DFT results

KAgInF₆ (C2, #5) by DFT-r2SCAN => Ag magnetic moment 0.59 μB
ScHf₅Co₆ (Immm, #71) by DFT-r2SCAN => Sc magnetic moment -0.23 μB
MnCoIrGe (F-43m) by DFT-r2SCAN => Mn magnetic moment 3.48 μB, Co magnetic moment 1.48 μB, Ir magnetic moment 0.19 μB
Sr4As2N (I4/mmm) by r2SCAN+rVV10 => N magnetic moment 0.49 μB
FeNi₅Al₆ (Cmmm, #65) by DFT-r2SCAN => Fe magnetic moment 1.47 μB
KPbMn₂Br₈ (P-3, #147) by r2SCAN+U+rVV10 => Pb magnetic moment -0.09 μB, Mn magnetic moment 4.31 μB
La₄Mn₆O₁₉ (I23, #197) by r2SCAN+U => Mn magnetic moment 2.62 μB
Ti₂RhCu (I4/mmm, #139) by DFT-r2SCAN => Ti magnetic moment 0.13 μB, Rh magnetic moment -0.05 μB
MnPd₈Zn₂ (Immm, #71) by DFT-r2SCAN => Mn magnetic moment 4.15 μB
V₆Fe₅Ru (Immm, #71) by DFT-r2SCAN => Ru magnetic moment 0.42 μB
Cu₆VWSe₈ (F-43m, #216) by DFT-r2SCAN => V magnetic moment 0.96 μB, W magnetic moment 0.03 μB
Sr₃CeTi₄O₁₂ (Pm, #6) by r2SCAN+U => Ce magnetic moment 0.93 μB
CmP₃O₉·3H₂O (P-6, #174) by DFT-r2SCAN => Cm local moment mCm 6.58 μB
FePd2Ag (R-3m) by DFT-r2SCAN => Fe magnetic moment 3.31 μB, Pd magnetic moment 0.25 μB
LaCoB5O10 (P21/c) by r2SCAN+U => Co magnetic moment 2.63 μB
SrRhF₆ (R-3, #148) by DFT-r2SCAN => Rh magnetic moment 0.58 μB
Ba₆IrAg (P-31c, #163) by DFT-r2SCAN => Ir magnetic moment 0.05 μB
YCrCl₆ (C2, #5) by r2SCAN+U+rVV10 => Cr magnetic moment 2.74 μB
Ba₄Ag (Fdd2, #43) by DFT-r2SCAN => Ag magnetic moment 0.06 μB
Gd₃Fe₄CmO₁₂ (Pm, #6) by r2SCAN+U => Cm local moment mCm -6.36 μB
CaSc₅In₃ (P6₃/mcm, #193) by DFT-r2SCAN => In magnetic moment -0.04 μB
Rb₂PtAs (Cmcm, #63) by r2SCAN+rVV10 => Pt magnetic moment 0.15 μB, As magnetic moment 0.11 μB
Ti₃Cu₃O (Fd-3m, #227) by DFT-r2SCAN => Ti magnetic moment 0.25 μB
Cs₃UNp₂Se₆ (C2/m, #12) by r2SCAN+rVV10 => U magnetic moment 2.67 μB, Np magnetic moment 3.77 μB